Computed values

[hybrid DFT (HSE06)] AsGa in P4_2/mnm: calculated minimum vertical band gap = 1.403 eV [experimental value: AsGa (sphalerite, F-43m): band gap = 1.43 eV (at Γ)]